Compound  Case  Theory  Remark  Result
rutile SnO2(110) bearing 4.7 on-top (terminal) OH and 4.7 bridging OH per square nanometre  reaction O-H* + MoF6 → O-MoF5* + HF, 1.29 nm² slab cell, gas phase at 10 Pa  transition-state theory on rev-vdW-DF2//r2SCAN+rVV10  this method missed its lab check on sticking probabilities; a lower path may exist; a proton moves first, over the path's highest saddle; includes a surface proton's move; other bonds change too; sensitive to the slab's thickness  log10 of the site-normalised net rate (s⁻¹) at 150 °C, parallel reactions not considered 0.7; log10 of the site-normalised net rate (s⁻¹) at 250 °C, parallel reactions not considered 0.4; log10 of the site-normalised net rate (s⁻¹) at 350 °C, parallel reactions not considered 0.2; log10 of the site-normalised net rate (s⁻¹) at 450 °C, parallel reactions not considered 0.1
clean Co(0001)  reaction Ru(acac)2(CO)2 → C12H13O6Ru* + H* (by C-H scission; Ru(acac)2(CO)2 = bis(acetylacetonato)dicarbonylruthenium), 1.47 nm² slab cell, gas phase at 10 Pa  transition-state theory on optB88-vdW//r2SCAN+rVV10  r2SCAN+rVV10 missed its lab check on sticking probabilities; a higher saddle may lie on the way; an unconfirmed saddle; crowded by its periodic images; from a constrained structure, not a true saddle; the adsorbed molecule has a nearly broken bond  log10 of the site-normalised net rate (s⁻¹) at 150 °C, parallel reactions not considered 4.1; log10 of the site-normalised net rate (s⁻¹) at 250 °C, parallel reactions not considered 4.1; log10 of the site-normalised net rate (s⁻¹) at 350 °C, parallel reactions not considered 4.0; log10 of the site-normalised net rate (s⁻¹) at 450 °C, parallel reactions not considered 4.0
bare TiN(100)  reaction Mo(MeCp)(CO)2(NO) → O* + C8H7MoNO2* (Mo(MeCp)(CO)2(NO) = dicarbonyl(methylcyclopentadienyl)(nitrosyl)molybdenum) at a full inhibitor layer of aniline (bound by aniline → C6H6N* + ½ H2; 4.5 per nm²), 1.78 nm² cell, gas at 10 Pa  transition-state theory on rev-vdW-DF2//r2SCAN+rVV10  not checked against measurements; from a constrained structure, not a true saddle; its electronic state is in doubt; the final products' energy is unknown; with estimated vibrations  log10 of the site-normalised net rate (s⁻¹) at 150 °C, parallel reactions not considered -45.9; log10 of the site-normalised net rate (s⁻¹) at 250 °C, parallel reactions not considered -37.8; log10 of the site-normalised net rate (s⁻¹) at 350 °C, parallel reactions not considered -32.3
bare cubic TaN(100), distorted  reaction Ru(dmbd)(CO)3 → C9H9O3Ru* + H* (by C-H scission, on the surface's metal atoms; Ru(dmbd)(CO)3 = tricarbonyl(2,3-dimethylbutadiene)ruthenium), 1.54 nm² cell, gas at 10 Pa  transition-state theory on rev-vdW-DF2//r2SCAN+rVV10  this method missed its lab check on sticking probabilities; a structure isn't fully relaxed; assumes that the H is carried off; includes a rearrangement of the surface; its electronic state is in doubt; other bonds change too; the adsorbed molecule has a nearly broken bond; the ideal slab's distortion is peculiar to this cell; with estimated vibrations  log10 of the site-normalised net rate (s⁻¹) at 150 °C, parallel reactions not considered 3.9; log10 of the site-normalised net rate (s⁻¹) at 250 °C, parallel reactions not considered 4.1; log10 of the site-normalised net rate (s⁻¹) at 350 °C, parallel reactions not considered 4.1; log10 of the site-normalised net rate (s⁻¹) at 450 °C, parallel reactions not considered 4.1
clean Cu(111)  reaction [C2H4S2]H* + Ru(EtCp)2 → [C2H4S2]Ru(EtCp)* + EtCpH (Ru(EtCp)2 = bis(ethylcyclopentadienyl)ruthenium) at a full inhibitor layer of 1,2-ethanedithiol (bound by ethanedithiol → C2H5S2* + ½ H2; 6.1 per nm²), less one molecule per cell,, 1.48 nm² slab cell, gas phase at 10 Pa  transition-state theory on r2SCAN+rVV10  not checked against measurements; a higher saddle may lie on the way; an unconfirmed saddle; the product can fall back, so it assumes a further step that takes 1 s; the reference layer relaxed to a lower form; with estimated vibrations  log10 of the site-normalised net rate (s⁻¹) at 150 °C, parallel reactions not considered -6.9; log10 of the site-normalised net rate (s⁻¹) at 250 °C, parallel reactions not considered -7.7; log10 of the site-normalised net rate (s⁻¹) at 350 °C, parallel reactions not considered -8.4
amorphous HfO2 with 6.7 OH per nm²  reaction O-[C3H9Si]* + GaMe3 → O-GaMe2* + [C3H9Si]Me (GaMe3 = trimethylgallium) at a full inhibitor layer of (dimethylamino)trimethylsilane (bound by SiMe3(NMe2) + H* → SiC3H9* + C2H7N; 2.5 per nm²), 1.19 nm² cell, gas at 10 Pa  transition-state theory on rev-vdW-DF2//r2SCAN+rVV10  not checked against measurements; one patch of a glass that a learned potential made; with estimated vibrations  log10 of the site-normalised net rate (s⁻¹) at 150 °C, parallel reactions not considered -26.2; log10 of the site-normalised net rate (s⁻¹) at 250 °C, parallel reactions not considered -21.9; log10 of the site-normalised net rate (s⁻¹) at 350 °C, parallel reactions not considered -18.9
clean W(110)  reaction Mo(CO)6 → Mo(CO)5* + CO* at a full inhibitor layer of trimethoxy(phenyl)silane (bound by SiPh(OMe)3 → SiC9H13O3* + ½ H2; 1.3 per nm²), less one molecule per cell,, 1.48 nm² slab cell, gas phase at 10 Pa  transition-state theory on rev-vdW-DF2//r2SCAN+rVV10  not checked against measurements; an upper limit; with estimated vibrations  log10 of the site-normalised net rate (s⁻¹) at 150 °C, parallel reactions not considered 4.2; log10 of the site-normalised net rate (s⁻¹) at 250 °C, parallel reactions not considered 4.2; log10 of the site-normalised net rate (s⁻¹) at 350 °C, parallel reactions not considered 4.1
clean Ru(0001)  reaction [C5H6O2]H* + Ru(EtCp)(dmpd) → [C5H6O2]Ru(EtCp)* + Hdmpd (Ru(EtCp)(dmpd) = (2,4-dimethylpentadienyl)(ethylcyclopentadienyl)ruthenium) at a full inhibitor layer of acetylacetone (enol) (bound by Hacac → C5H7O2* + ½ H2; 2.5 per nm²), less one molecule per cell,, 1.57 nm² slab cell, gas phase at 10 Pa  transition-state theory on r2SCAN+rVV10  not checked against measurements; with estimated vibrations  log10 of the site-normalised net rate (s⁻¹) at 150 °C, parallel reactions not considered -16.7; log10 of the site-normalised net rate (s⁻¹) at 250 °C, parallel reactions not considered -13.3; log10 of the site-normalised net rate (s⁻¹) at 350 °C, parallel reactions not considered -11.3
Mo(110) with a (2×1) overlayer of 0.5 ML O in threefold hollow sites  reaction [C4H9S]* + Hf(NMe2)4 → NMe2* + [C4H9S]Hf(NMe2)3 (Hf(NMe2)4 = tetrakis(dimethylamido)hafnium) at a full inhibitor layer of butanethiol (bound by BuSH → C4H9S* + ½ H2; 5.0 per nm²), 1.82 nm² slab cell, gas phase at 10 Pa  transition-state theory on rev-vdW-DF2//r2SCAN+rVV10  not checked against measurements; from a constrained structure, not a true saddle; the final products' energy is unknown; with estimated vibrations  log10 of the site-normalised net rate (s⁻¹) at 150 °C, parallel reactions not considered -49.1; log10 of the site-normalised net rate (s⁻¹) at 250 °C, parallel reactions not considered -41.2; log10 of the site-normalised net rate (s⁻¹) at 350 °C, parallel reactions not considered -35.7
Si0.5Ge0.5(100), with OH on each dimer's Si and H on its Ge, on alternate sides of the row  reaction Ge-H* + MoO2Cl2 → Ge-(MoO2Cl2·H)*, 1.22 nm² cell, gas at 10 Pa  transition-state theory on optB88-vdW//r2SCAN+rVV10  r2SCAN+rVV10 missed its lab check on sticking probabilities; a lower, reacted state exists; one random arrangement of the alloy; the product can fall back, so it assumes a further step that takes 1 s; with estimated vibrations  log10 of the site-normalised net rate (s⁻¹) at 150 °C, parallel reactions not considered -5.0; log10 of the site-normalised net rate (s⁻¹) at 250 °C, parallel reactions not considered -6.7; log10 of the site-normalised net rate (s⁻¹) at 350 °C, parallel reactions not considered -7.9; log10 of the site-normalised net rate (s⁻¹) at 450 °C, parallel reactions not considered -8.7
a-InGaZnO4 (6.9 OH/nm²)  reaction Ru(dmbd)(CO)3 → Ru(dmbd)(CO)2* + CO (Ru(dmbd)(CO)3 = tricarbonyl(2,3-dimethylbutadiene)ruthenium), 1.16 nm² slab cell, gas phase at 10 Pa  transition-state theory on HSE06-D3(BJ)//r2SCAN+rVV10  r2SCAN+rVV10 missed its lab check on sticking probabilities; one patch of a glass that a learned potential made; the slab has a lower form  log10 of the site-normalised net rate (s⁻¹) at 150 °C, parallel reactions not considered -10.5; log10 of the site-normalised net rate (s⁻¹) at 250 °C, parallel reactions not considered -8.8; log10 of the site-normalised net rate (s⁻¹) at 350 °C, parallel reactions not considered -7.6; log10 of the site-normalised net rate (s⁻¹) at 450 °C, parallel reactions not considered -6.7
silicon (100) surface, 2×1 dimer reconstruction, with one hydrogen atom on each dimer atom  reaction Si-H* + Mo(NtBu)2(NMe2)2 → Si-Mo(NtBu)2(NMe2)* + HNMe2 (Mo(NtBu)2(NMe2)2 = bis(tert-butylimido)bis(dimethylamido)molybdenum), 2.36 nm² slab cell, gas phase at 10 Pa  transition-state theory on HSE06-D3(BJ)//r2SCAN+rVV10  r2SCAN+rVV10 missed its lab check on sticking probabilities; a higher saddle may lie on the way  log10 of the site-normalised net rate (s⁻¹) at 150 °C, parallel reactions not considered 0.1; log10 of the site-normalised net rate (s⁻¹) at 250 °C, parallel reactions not considered -0.4; log10 of the site-normalised net rate (s⁻¹) at 350 °C, parallel reactions not considered -0.7; log10 of the site-normalised net rate (s⁻¹) at 450 °C, parallel reactions not considered -0.9
amorphous SiO2 with 4.1 OH per nm²  reaction O-H* + MoO2Cl2 → O-MoO2Cl* + HCl at a full inhibitor layer of (dimethylamino)dimethyl(3,3,3-trifluoropropyl)silane (bound by SiMe2(C2H4CF3)(NMe2) + H* → SiC5H10F3* + C2H7N; 2.1 per nm²), less one molecule per cell,, 1.45 nm² cell, gas at 10 Pa  transition-state theory on r2SCAN+rVV10  not checked against measurements; one patch of a glass that a learned potential made; the slab has a lower form; with estimated vibrations  log10 of the site-normalised net rate (s⁻¹) at 250 °C, parallel reactions not considered -1.8; log10 of the site-normalised net rate (s⁻¹) at 400 °C, parallel reactions not considered -1.8; log10 of the site-normalised net rate (s⁻¹) at 550 °C, parallel reactions not considered -1.7
amorphous Si3N4 with 4.3 NH2 and 4.3 NH per nm², carrying the product of N-H* + Ru(cymene)(chd) → N-Ru(cymene)(chd·H)*  reaction Ru(cymene)(chd·H)* + H2 → RuH(cymene)(chd·H)* + H* (with that H on an atom that held the fragment), 1.16 nm² slab cell, gas phase at 10 Pa  transition-state theory on r2SCAN+rVV10  not checked against measurements; a lower path may exist; its edge-sharing tetrahedra may be unusually reactive; one patch of a glass that a learned potential made; the product can fall back, so it assumes a further step that takes 1 s; the reference surface relaxed to a lower form; the slab has a lower form; the surface rearranged as it relaxed; with estimated vibrations  log10 of the site-normalised net rate (s⁻¹) at 150 °C, parallel reactions not considered -14.0; log10 of the site-normalised net rate (s⁻¹) at 250 °C, parallel reactions not considered -13.5; log10 of the site-normalised net rate (s⁻¹) at 350 °C, parallel reactions not considered -13.2; log10 of the site-normalised net rate (s⁻¹) at 450 °C, parallel reactions not considered -13.0
hydroxylated m-ZrO2(-111) with 4.5 bridging OH/nm²  reaction [C6H5N]H* + Zr(NMe2)4 → [C6H5N]Zr(NMe2)3* + HNMe2 (Zr(NMe2)4 = tetrakis(dimethylamido)zirconium) at a full inhibitor layer of aniline (bound by aniline + OH* → C6H6N* + H2O; 2.3 per nm²), less one molecule per cell,, 1.33 nm² slab cell, gas phase at 10 Pa  transition-state theory on ωB97M-V//r2SCAN+rVV10  not checked against measurements; with estimated vibrations  log10 of the site-normalised net rate (s⁻¹) at 150 °C, parallel reactions not considered -3.1; log10 of the site-normalised net rate (s⁻¹) at 250 °C, parallel reactions not considered 0.0; log10 of the site-normalised net rate (s⁻¹) at 350 °C, parallel reactions not considered 0.1
clean germanium (100) surface with p(2×2) ordering of buckled dimers  reaction Si2H6 → SiH3* + SiH3*, 1.28 nm² slab cell, gas phase at 10 Pa  transition-state theory on r2SCAN+rVV10  this method missed its lab check on sticking probabilities; a higher saddle may lie on the way; a lower path may exist; an unconfirmed saddle; the product may have a lower form; with estimated vibrations  log10 of the site-normalised net rate (s⁻¹) at 150 °C, parallel reactions not considered -3.1; log10 of the site-normalised net rate (s⁻¹) at 250 °C, parallel reactions not considered -2.5; log10 of the site-normalised net rate (s⁻¹) at 350 °C, parallel reactions not considered -2.1; log10 of the site-normalised net rate (s⁻¹) at 450 °C, parallel reactions not considered -1.8